DFT results

Crystal & Symmetry & Case & Theory & Remark & Result \\
\hline
OH/NH-covered β-Si$_{3}$N$_{4}$(0001), with 6.0 OH nm⁻² and 6.0 NH nm⁻² & - & reaction O-H* + Hf(MeCp)2Me(OMe) → O-Hf(MeCp)2Me* + MeOH (Hf(MeCp)2Me(OMe) = methoxo(methyl)bis(methylcyclopentadienyl)hafnium), 1.50 nm² of surface per supercell & r2SCAN+rVV10 & this method missed its lab check on barriers; the slab has a lower form & surface reaction barrier starting from the adsorbed state 0.78 eV; transition-state energy relative to the separated reactants -0.33 eV \\
isolated neutral P–Xe atom pair & - & CM-frame energies, classical scattering off the repulsive wall of the lowest electronic state found & scalar-relativistic ωB97M-V & not checked against measurements & momentum-transfer cross section at 100 eV 4.72 Å²; momentum-transfer cross section at 300 eV 2.71 Å²; momentum-transfer cross section at 1000 eV 1.34 Å²; momentum-transfer cross section at 3000 eV 0.632 Å² \\
reaction Ru(EtCp)(dmpd)* → Ru(cyclo[C(CHCH3)CHCHCHCH])(dmpd)* + H* on Ru(0001) & - & dmpd: 2,4-dimethylpentadienyl & harmonic transition-state theory on optB88-vdW//rev-vdW-DF2 & the same calculation in rev-vdW-DF2 missed its lab check on barriers & log10 k$_{b}$ (s⁻¹ per site, unit coverages) at 300 °C -12.3; log10 of the probability of reaction per surface impingement from the gas at 300 °C 0.0 \\
loss of one H atom from adsorbed CH$_{2}$CH to the Pt(111) surface, leaving CH$_{2}$C* and H* & - & - & harmonic transition-state theory on rev-vdW-DF2 & this method missed its lab check on barriers & log10 of the forward rate coefficient in s⁻¹ at 200 °C 9.0; log10 of the forward rate coefficient in s⁻¹ at 300 °C 9.7; log10 of the forward rate coefficient in s⁻¹ at 400 °C 10.3; log10 k$_{b}$ (s⁻¹ per site, unit coverages) at 300 °C 6.4 \\
bare α-Al$_{2}$O$_{3}$(0001) slab & - & ordered monolayer of the thiol C12H23F3S (R-SH → RS* + H*, R = 12,12,12-trifluorododecyl, H* on a surface anion), 2.56 molecules/nm², 1 per cell & rev-vdW-DF2 & this kind of calculation missed its lab check; such tilts were far too large & angle between the chain axis and the surface normal 61 ° \\
EtCOOH adsorbed on diamond(100)-(2×1), with one H on each dimer atom & - & undissociated, 0.99 molecules/nm² & r2SCAN+rVV10 & - & net Bader charge of the adsorbate -0.02 e; adsorbate-induced shift of the vacuum level -0.08 eV \\
a-In–Ga–Zn–O with cation ratio In:Ga:Zn = 3:1:2 & - & in the absence of defects & LAK on r2SCAN geometries & such values missed their lab check; a learned potential made the glass & mean absolute ¹⁷O quadrupolar coupling constant C_Q averaged over 7 quenched samples 3.02 MHz; average magnitude of the ¹⁷O quadrupole coupling constant C_Q, lowest of 7 melt-quenched structures 2.78 MHz; mean absolute C_Q(¹⁷O), max. of 7 quenched samples 3.26 MHz; scatter (1σ) of the mean size of the quadrupole coupling C_Q of ¹⁷O (over 7 quenched samples) 0.16 MHz; mean size of the quadrupole coupling C_Q of ⁶⁷Zn (mean over 7 quenched samples) 20.6 MHz; mean size of the quadrupole coupling C_Q of ⁶⁷Zn (lowest of 7 quenched samples) 18.4 MHz \\
molybdenum (110) surface with adsorbed CH$_{3}$O & - & slab area 1.12 × 10⁻¹⁴ cm² per cell & rev-vdW-DF2 & - & Φ(θ = 7.1 nm⁻²) 2.38 eV; Δq$_{Bader}$ per adsorbate (mean, negative for electron gain) at 7.1 nm⁻² -0.67 e; Φ(θ = 8.9 nm⁻²) 2.28 eV; Δq$_{Bader}$ per adsorbate (mean, negative for electron gain) at 8.9 nm⁻² -0.65 e; Φ(θ = 10.7 nm⁻²) 2.17 eV; Δq$_{Bader}$ per adsorbate (mean, negative for electron gain) at 10.7 nm⁻² -0.64 e \\
InAl7N8 & Cm & Ni on Al's site, an ordered alloy, on the 2a site with 4 N neighbours at a mean 1.91 Å, with the pure elements as reservoirs & r2SCAN with HSE06 band edges & not checked against measurements & ΔH$_{f}$ (E$_{F}$ = E$_{VBM}$ + E$_{g}$/2) 4.88 eV; most stable charge state with the Fermi level at midgap 0.00 e \\
SiH2(NHtBu)2 adsorbed on bare anatase TiO2(101) & - & coverage 0.52 per nm², intact & r2SCAN+rVV10 & at best metastable, as a reacted form is lower in r2SCAN+rVV10 & net Bader charge of the adsorbate 0.19 e; adsorbate-induced shift of the vacuum level -0.84 eV \\
wurtzite-type AlN with lutetium substituted on 8.33% of the cation sites & - & (0001) film, -1% biaxial strain, one Al$_{44}$Lu$_{4}$N$_{48}$ SQS, lowest-barrier unconstrained switching path found, 48 f.u. & DFT (r2SCAN) & not checked against measurements & switching barrier E$_{b}$ 76.3 meV per formula unit \\
a-In–Ga–Zn–O with cation ratio In:Ga:Zn = 2:1:2 & - & O atom (bonded to 3 In and 1 Ga; 3.43 Å from the defect) at an O vacancy (charge +2; the missing O was bonded to 1 In and 2 Ga; nearest metals Ga at 2.6 Å, In at 2.7 Å, Ga at 2.8 Å, Zn at 3.3 Å and Ga at 3.3 Å) & DFT (r2SCAN) & not checked against measurements; a learned potential made the glass; without the cell's charged background, about 0.2 eV higher per unit of positive charge; with the core hole its sign may differ & O 1s binding energy shift in the initial-state approximation, relative to the O mean in the pristine film 0.16 eV; ΔE$_{B}$(O 1s, initial state) with respect to the same site in the defect-free cell -0.15 eV \\
isolated neutral F–Ni atom pair & - & ΔE = E$_{pair}$ − ΣE_atom, lowest electronic state identified & scalar-relativistic MP2 & not checked against measurements & interaction potential at an internuclear distance of 0.4 Å 967.8 eV; interaction potential at an internuclear distance of 0.45 Å 671.0 eV; interaction potential at an internuclear distance of 0.5 Å 475.1 eV; interaction potential at an internuclear distance of 0.6 Å 253.7 eV; interaction potential at an internuclear distance of 0.7 Å 144.7 eV; interaction potential at an internuclear distance of 0.8 Å 85.69 eV \\
single Cu atom on unsupported monolayer hexagonal BN with one B vacancy at 4% equibiaxial tensile strain & - & - & r2SCAN+rVV10 & not checked against measurements; leaving the opening costs more & activation energy for penetration of the sheet from the site where it lands 0.36 eV \\
elementary step SiHI* + * → SiI* + H* on NiSi$_{2}$(111) with Si termination & - & - & r2SCAN+rVV10//rev-vdW-DF2 & not checked against measurements & reaction energy for separately adsorbed reactants and products -0.22 eV \\
gas-phase dissociation AlMe2(OH) → AlMe2 + OH & - & - & r2SCAN-D4//ωB97X-D3(BJ) & not checked against measurements & energy required to break the bond at T = 0 K 5.42 eV \\
aqueous equilibrium [Au(H2O)2]⁺ + C3H2O4²⁻ ⇌ [Au(C3H3O4)(OH)]⁻ + H2O & - & ligand, in any protonation state: malonate & PBE0-D3(BJ)/SMD//B3LYP-D4 with no outer waters & the same calculation in ωB97M-V/SMD missed its lab check; the method's mean absolute error on like measurements is 8.8 log units & log₁₀ K$_{bind}$ (25 °C) 15.6 \\
a-InGaZnO$_{4}$ model prepared by cooling at 3 K/ps & - & Zn atom (bonded to 4 O; 3.71 Å from the defect) at an O vacancy holding two H (charge +2; as one H on metal and a hydroxyl; the missing O was bonded to 1 In, 1 Ga and 1 Zn; nearest metals In at 2.0 Å, Ga at 2.0 Å, Zn at 2.5 Å, Zn at 2.9 Å and Ga at 2.9 Å) & DFT (r2SCAN) & such values missed their lab check; a learned potential made the glass & ⁶⁷Zn NQCC (C_Q) -13.6 MHz; asymmetry η$_{Q}$ of the quadrupole coupling tensor 0.76 \\
wurtzite zinc(II) oxide & P6$_{3}$mc & nitrogen–vacancy defect pair (N$_\text{O}$–V$_\text{Zn}$), charge +1, spin 1, about C1 symmetry, nucleus: O with 4 Zn at 1.93 to 2.00 Å, 3.18 Å from the atom with the most spin & hybrid DFT (HSE06) & - & isotropic ¹⁷O hyperfine constant A$_{iso}$ -3.88 MHz; anisotropic ¹⁷O hyperfine coupling constant b (A∥ = a + 2b) -1.45 MHz; ¹⁷O C$_{Q}$ -0.61 MHz; asymmetry of the EFG tensor 0.33; local spin population from Voronoi analysis 0.015 electrons; local s-channel spin population (PAW-sphere projection) 0.001 electrons \\
molybdenite (molybdenum(IV) sulfide) & P6$_{3}$/mmc & hydrogen interstitial (H$_\text{i}$), 2H, expt. lattice, +1 charge state & DFT (r2SCAN) & such values missed their lab check, which had only other elements & initial-state S 2p BE shift vs. pristine bulk (one atom, 1.4 Å from defect center) 1.86 eV; initial-state S 2p BE shift vs. the perfect crystal (avg. of 3 atoms, 2.6 Å from defect center) 0.26 eV; initial-state Mo 3d core-level binding-energy shift relative to the perfect crystal (single atom 3.4 Å from the defect center, lower value of the 2 inequivalent sites at that distance) 0.22 eV; initial-state ΔE$_{B}$(Mo 3d) w.r.t. perfect crystal (avg. of 3 atoms at r = 3.4 Å from defect center, higher-valued of 2 site types at this r) 0.45 eV; initial-state S 2p BE shift vs. the perfect crystal (avg. of 6 atoms, 3.4 Å from defect center) 0.39 eV; initial-state S 2p BE shift vs. pristine bulk (one atom, 4.1 Å from defect center) 0.18 eV \\
the reaction AlH(CH3)2F* + RhF5* → Al(CH3)2F* + RhHF5* on Al/Rh-terminated RhAl(110) & - & - & harmonic transition-state theory on RPBE//rev-vdW-DF2 & a pose with a barely broken bond is lower; only an estimate, as no saddle converged; further bonds break past the saddle & log₁₀(k$_{1}$/s⁻¹), forward step, per site with θ = 1 for each adsorbed reactant, T = 200 °C -7.0; log₁₀(k$_{1}$/s⁻¹), forward step, per site with θ = 1 for each adsorbed reactant, T = 300 °C -4.0; log₁₀(k$_{1}$/s⁻¹), forward step, per site with θ = 1 for each adsorbed reactant, T = 400 °C -1.8 \\
SiCN model cluster Si(CH$_{2}$SiH$_{3}$)(OH)$_{2}$-NHSiH$_{3}$ at the first transition state of its silicon–nitrogen bond cleavage by HF in aqueous medium & - & 3 further explicit waters, etchant at 1 mol/L, associative path; at this point: Si-F forms & ωB97M-V/SMD//B3LYP-D4 & - & Si–N(leaving group) Wiberg bond index 0.52; IAO charge on the central Si atom 1.78 e; IAO charge q(N) of the leaving atom -0.94 e; WBI(Si–F, forming) 0.10 \\
4H-silicon carbide & - & carbon–carbon defect pair (C$_\text{Si}$–C$_\text{i}$), 4H polytype, charge -1, Cs symmetry, local vibrational mode: the highest of 2, shared by the defect's C and C & HSE06 at r2SCAN's lattice & - & harmonic vibrational frequency 1352 cm-1 \\
gaseous RhClF5 & - & - & r2SCAN-D4//ωB97X-D3(BJ) & the doublet is spin-contaminated, so the true gap may be twice this & energy of the doublet relative to the quartet 46.4 kJ/mol \\